Computed values

C14 Laves phase KAu2
functional: r2SCAN meta-GGA
unscreened free-carrier plasma energy ħω_p: 4.86 eV
minimum Drude plasma frequency over polarization directions: 4.79 eV
plasmonic figure of merit −ε′/ε″ at 633 nm: 0.02
solar absorptance of an opaque sample: 47 %
light transmittance τ_v of a 10 nm layer: 42 %
spectral extent of optical hyperbolicity: 0.00 eV

La2MnAu3Ge4 (P-4m2)
functional: r2SCAN meta-GGA
absolute value of eQV_zz/h at the manganese nucleus: 14.7 MHz
highest Mn NQR frequency: 4.40 MHz

Au2NbGa (P4/mmm)
functional: r2SCAN meta-GGA
color coordinate L*: 81
color coordinate a*: -1
b* coordinate in CIELAB colour space: 1
C*_ab: 1

Ba12Ga3O4 (Im-3)
functional: r2SCAN+rVV10
Ba 5d partial density of states at the Fermi level per eV per Ba atom: 0.32
Ga 4s partial density of states at the Fermi level per eV per Ga atom: 0.008
Ga 4p partial density of states at the Fermi level per eV per Ga atom: 1.20
O 2p partial density of states at the Fermi level per eV per O atom: 0.011